First-principles data

With r²SCAN with HSE06 band edges, we obtain for Al-site Hf (HfAl) in wurtzite aluminum nitride (P63mc, no. 186) (atoms exchanged with reservoirs of the pure elements) (remark: not checked against measurements) a defect formation enthalpy with the Fermi energy at midgap of 0.58 eV and a lowest-formation-energy charge state at midgap of 1 e.
Calculations on the gas-phase reaction ZnMe(iPr) → ZnHMe + propene with ωB97M-V//PBE0-D3(BJ) (remark: not checked against measurements) yield a one-step activation enthalpy at 298 K of 192.1 kJ mol⁻¹, a Gibbs activation energy of the one-step reaction at 298 K and 1 bar of 192 kJ mol⁻¹, a Gibbs activation energy of the one-step reaction at 500 K and 1 bar of 191 kJ mol⁻¹ and a Gibbs activation energy of the one-step reaction at 700 K and 1 bar of 191 kJ mol⁻¹.
Calculations on the gas-phase dissociative electron attachment e⁻ + GaH2(OiPr) → GaH2 + OiPr⁻ with r²SCAN-D4//ωB97X-D3(BJ) (remark: not checked against measurements) yield a 0 K thermochemical threshold energy of 2.21 eV.
Calculations on an antiparallel bilayer of SnSe2 midway between AbC AcB and AbC BaC stacking (sites lettered from the bottom, anions in capitals, doped by two symmetric gates, carriers at 300 K, atoms held fixed) with r²SCAN+rVV10 (remark: not checked against measurements) yield an electronic free energy relative to AbC AcB stacking with 3×10¹³ electrons per cm² of 17.28 meV per unit cell.
Calculations on amorphous HfO2 with 0.8 oxygen atoms per nm² of its clean surface exchanged for bromine at 2 Br per O (1.20 nm² surface cell) with HSE06//r²SCAN+rVV10 (remark: one patch of a glass that a learned potential made) yield a valence-band maximum (VBM) of the upper half-slab on the absolute vacuum scale of -7.80 eV and an E_CBM − E_vac for the slab's top half of -2.83 eV.
Calculations on the isolated neutral Be–Cs diatomic system (lowest-energy electronic state found) with scalar-relativistic r²SCAN yield an energy of the next electron configuration found above the lowest at 2.6 Å separation of 0.49 eV, an energy of the next electron configuration found above the lowest at 2.8 Å separation of 0.24 eV, an energy of the next electron configuration found above the lowest at 3 Å separation of 0.03 eV and an energy of the next electron configuration found above the lowest at 3.25 Å separation of 0.17 eV.
Calculations on an O atom (bonded to 1 In and 2 Ga; 2.44 Å from the defect) at interstitial H (charge +1; as a hydroxyl; nearest metals Zn at 2.4 Å, Ga at 2.4 Å, In at 2.4 Å, Ga at 2.8 Å and In at 2.8 Å) in amorphous phase of In-Ga-Zn-O with 1:2:1 cation stoichiometry with HSE06 on r²SCAN geometries (remark: such values missed their lab check; a learned potential made the glass) yield a nuclear quadrupole coupling constant C_Q of ¹⁷O of 6.41 MHz.
Calculations on a freestanding (011)-oriented Hf0.5Zr0.5O2 thin film 4 cation layers thick, cut from the ferroelectric orthorhombic Pca2_1 phase (c-axis polarization, alternating hafnium and zirconium planes, uncovered surfaces) with r²SCAN+rVV10 (remark: not checked against measurements; it may have no barrier to the lower form; only metastable) yield a film-center polar displacement along the bulk polar direction divided by the bulk polar displacement of 38 %, a size of the in-plane polar shift between the cation and anion sublattices in the middle of the film of 0.191 Å and an out-of-plane cation displacement relative to the anions at the slab centre (towards the positive face) of 0.013 Å.
Calculations on the reaction Ru(EtCp)2(g) → Ru(s) + 19/2 C(s) + 9/2 CH4(g) with optB88-vdW//rev-vdW-DF2 (remark: this method missed its lab check, putting depositions too far uphill) yield an electronic contribution to the reaction energy of -4.96 eV, a ΔG_rxn (200 °C, each gas at 1 bar) of -7.26 eV, a ΔG_rxn (300 °C, each gas at 1 bar) of -7.68 eV and a ΔG_rxn (400 °C, each gas at 1 bar) of -8.08 eV.
With scalar-relativistic r²SCAN, we obtain for an isolated pair of neutral As and Ru atoms (lowest electronic state found, classical scattering by the repulsive part of the potential, by centre-of-mass energy) (remark: not checked against measurements) a transport cross section at 100 eV of 4.38 Å², a transport cross section at 300 eV of 2.82 Å², a transport cross section at 1000 eV of 1.52 Å² and a transport cross section at 3000 eV of 0.816 Å².
Calculations on interstitial O in amorphous In-Ga oxide (In:Ga = 1:2) (at a site where it rests at charge 0 as a peroxide ion, with O bonded to Ga at 2.00 Å, In at 2.27 Å, and O bonded to Ga at 1.91 Å, Ga at 2.02 Å) with HISS (remark: a learned potential made the glass; not checked against measurements, and a related check on crystals missed; a single hole may be bound too weakly; one site in one model) yield a trap depth E_c − E_t (-1/0) of 1.44 eV, a trap depth E_c − E_t (-2/-1) of 1.57 eV, a trap level E_t − E_v (-1/0) of 2.57 eV and a trap level E_t − E_v (-2/-1) of 2.43 eV.
Calculations on I atom loss from gaseous TiI4 to form TiI3 with PBE0-D3(BJ)//ωB97X-D3(BJ) (remark: not checked against measurements) yield a dissociation energy at 0 K of 2.43 eV.
Calculations on hexagonal niobium disilicide (P6222, no. 180) with r²SCAN + defect scattering theory (remark: not checked against measurements; this defect holds the excess only below a site fraction of about 3e-14 at 400 °C) yield a Δρ_0 per at.% excess Nb, Si-vacancy-compensated, dilute limit of 162 μΩ cm.
With r²SCAN+rVV10, we obtain for polar o-HfO2 with 18.8% of the cations replaced by Sn (σ = 0, Hf26Sn6O64 SQS (one configuration), monodomain, direction 1 = longest axis, direction 3 = +P defined from the fluorite structure) (remark: not checked against measurements) a d33,f piezo coefficient of a clamped thin film (c-axis direction) of -6.62 pm/V.
Calculations on Mn on Al's site next to a vacancy of Al in Al (Fm-3m) (in the lowest form on its migration path) with DFT-r2SCAN (remark: a rival form or path lies close; the same calculation in PBEsol missed its lab check) yield a minimum principal component of the elastic dipole tensor (positive = expansive) of -4.7 eV, an intermediate principal elastic dipole component (sign convention: positive = expansive) of -4.6 eV and a highest principal component of the elastic dipole tensor, P_max (positive for expansion of the host) of -4.6 eV.
Calculations on polar orthorhombic (Pca21) Hf0.5Zr0.5O2 with Be on 3.12% of the cation sites and compensating vacancies on 1.56% of the O sites ((111) film, biaxial strain ε = -2%, one quasi-random cation arrangement in a Zr16Hf15BeO63 cell) with DFT (LDA) (remark: not checked against measurements) yield an ε_r^S (static, mean) of 22.2, a through-thickness static dielectric constant at fixed strain of 23.0, a one third of the trace of the optical dielectric tensor of 5.27, a clamped static relative permittivity along a (long axis) of 19.5, a clamped static relative permittivity along b of 23.4 and an ε_33^S (static, polar axis c) of 23.8.